* CdNi4Ho in F-43m: r²SCAN C11 227 GPa, C12 110 GPa, C44 78.9 GPa
* SrSeO3 in P2_1/c: r²SCAN C11 71.7 GPa, C12 27.2 GPa, C13 26.5 GPa, C22 139 GPa, C23 29.9 GPa, C33 123 GPa
* Ga8Pd2Rh in C2/m: r²SCAN C11 151 GPa, C12 78.2 GPa, C13 66.8 GPa, C22 142 GPa, C23 86.6 GPa, C33 173 GPa
* C12H12CoN8 in P2_1/c: r2SCAN+rVV10 C46 1.3 GPa